[PET-OMat-S (machine-learned potential)] Mn2Ni3Ag (space group #123): Hill-averaged shear modulus G_H = 40.58 GPa, Hill-averaged Young's modulus = 111.1 GPa, stiffness matrix element C11 = 156.4 GPa, stiffness matrix element C12 = 141.1 GPa, stiffness matrix element C13 = 130.5 GPa, stiffness matrix element C33 = 151.5 GPa
[PET-OMat-S (machine-learned potential)] ScHfCo4 (space group F-43m): ΔE_f = -0.36 eV atom⁻¹
[rVV10] ZnAlCl4 (space group #2): electron band mass = 0.70 m0
[GGA-PBEsol] NaTaN2 (space group #166), P = 10 GPa: calculated band gap E_g = 1.13 eV
[SG4] InScO2 (space group #166): lowest Γ-point phonon frequency excluding acoustic modes (imaginary reported as negative) = 96.21 cm⁻¹
[r²SCAN] Pd3O8 (space group R-3) (remark: doubtful: two programs disagree under PBEsol): ΔE_f = -0.16 eV atom⁻¹
[HLE17] SrNi2Si2 (space group I4/mmm): calculated band gap E_g = 0.00 eV
[HSE12s] Nb10CoIr (space group #12) (remark: doubtful: the cell and its end members may not have kept one structure): mixing energy relative to Nb5Ir and Nb5Co in the Cmmm structure = -6.408 meV/atom
[GGA-PBEsol] Ag2ZnSnS3Te (space group #8): ΔE_f = -0.31 eV atom⁻¹
[r²SCAN] BaMgAlSn2 (space group #119), under +1.5% shear between [001] and [100]: electronic DOS in a window of about ±0.2 eV centered on the Fermi energy = 0.386 states/eV per atom, elastic strain energy = 0.340 meV/atom, shear stress component = 0.254 GPa
[GGA-PBEsol] ScZnIn2 (space group #123): electronic DOS in a window of about ±0.2 eV centered on the Fermi energy = 0.329 states/eV per atom, average band velocity magnitude at E_F = 7.730 10⁵ m/s, Hill-averaged shear modulus G_H = 47.59 GPa, Hill-averaged Young's modulus = 118.2 GPa, stiffness matrix element C11 = 133.0 GPa, stiffness matrix element C12 = 47.48 GPa
[HSE06] AgCu2InS4 (space group #121), at the lattice parameters of AgCu2GaS4: electronic DOS in a window of about ±0.2 eV centered on the Fermi energy = 0.510 states/eV per atom
[AM05] SrAg2Au (space group #160): ΔE_f = -0.29 eV atom⁻¹
[HISS] chalcopyrite BeSnAs2: calculated band gap E_g = 1.65 eV
[GGA-PBEsol] Al2SiO (space group #122): average volume per atom = 15.4 Å3/atom
[HSE06] Cd3Al2O6 (space group #139), P = 6 GPa: calculated E_g (direct) = 2.423 eV
[HSE06] Zr3SnO8 (space group #215): calculated E_g (direct) = 5.872 eV
[EAM (force field)] Ta4Au (space group I4/m), +2% biaxial strain in the (110) plane: elastic strain energy = 9.055 meV/atom, half-trace of the in-plane stress tensor (compression negative) = 3.928 GPa
[GGA-PBEsol] chalcopyrite beryllium silicon nitride (space group #122): lowest Γ-point phonon frequency excluding acoustic modes (imaginary reported as negative) = 433.4 cm⁻¹, mean κ_lat (T = 300 K) = 183.4 W/(m K), lattice thermal conductivity perpendicular to the c axis at 300 K = 172.1 W/(m K), phonon thermal conductivity along the c-axis at 300 K = 206.0 W/(m K), Tr(κ_L)/3 at 300 K with zero isotopic mass variance = 192.2 W/(m K)
[r²SCAN] Sr2PtTeO6 (space group C2/m): average volume per atom = 13.9 Å3/atom
[r²SCAN] Ti2O (space group P42/mnm): (ρλ)_c = 11.30 10⁻¹⁶ Ω m²
[SevenNet-0 (machine-learned potential)] Ba3CdN2O (space group #123): lowest Γ-point phonon frequency excluding acoustic modes (imaginary reported as negative) = -52.90 cm⁻¹
[HSE12] CaLi2As2 (space group #164), at the lattice parameters of CaCu2As2: calculated band gap E_g = 0.00 eV
[PET-MAD-S 1.6 (machine-learned potential)] In2Ga3P3Bi2 (space group R3m): lowest Γ-point phonon frequency excluding acoustic modes (imaginary reported as negative) = 24.37 cm⁻¹
[GGA-PBEsol] Ta2NbMo3 (space group #166): lowest Γ-point phonon frequency excluding acoustic modes (imaginary reported as negative) = 120.0 cm⁻¹, e-ph resistivity at 300 K (I ∥ ab) = 32.14 μΩ·cm, phonon-limited resistivity along the c axis at 300 K = 40.56 μΩ·cm, e-ph coupling constant = 0.537, 300 K electron mean free path = 3.990 nm
[GGA-PBEsol] KNaSr2Br6 (space group #146): static relative permittivity = 6.1
[HSE06] MgScZr2N (space group #123): ΔE_f = -0.82 eV atom⁻¹
[r2SCAN+rVV10] SnI2 (space group R-3m): average volume per atom = 41.1 Å3/atom
[HSE12] Cd3HgSe2Te2 (space group #156): calculated E_g (direct) = 0.919 eV, directional harmonic mean hole mass ⟨1/m_h*⟩⁻¹ = 0.219 m0
[SCAN+rVV10] Sc3InN4 (space group Pmmm): average volume per atom = 11.7 Å3/atom
[GGA-PBEsol] Ti2VCN2 (space group #44): polycrystalline longitudinal sound velocity = 10.08 km s⁻¹, polycrystalline shear wave velocity = 6.011 km s⁻¹, Debye temperature derived from elastic moduli = 946.5 K
[LDA] ordered Mg0.25Cd0.75S (space group #156), -1.5% uniaxial strain parallel to [0001]: elastic strain energy = 1.168 meV/atom, tension-positive uniaxial stress = -0.954 GPa